DFT results

PBEsol gives lattice diffusion of Nb in Ru (remark: the same calculation in r2SCAN missed its lab check) an energy difference between substitutional Nb and the most stable state of Nb there of 0.00 eV and an energy of the Nb_Ru–V_Ru pair relative to the most stable Nb state there of 2.90 eV.
RPBE gives Nb diffusion along the Σ17 (530)[001] symmetric tilt grain boundary in bcc Mo (remark: the same calculation in r2SCAN missed its lab check) an energy difference between substitutional Nb and the most stable state of Nb there of 0.00 eV, an energy of the Nb_Mo–V_Mo pair relative to the most stable Nb state there of 1.17 eV and an energy difference between the Nb interstitial or interstitialcy and the most stable state of Nb there of 1.50 eV.